DFT results

## tetragonal Cu2ScYAs4(001) surface (P4mm, no. 99), terminated by 2 As, with Y beneath
r2SCAN meta-GGA results
WF: 5.60 eV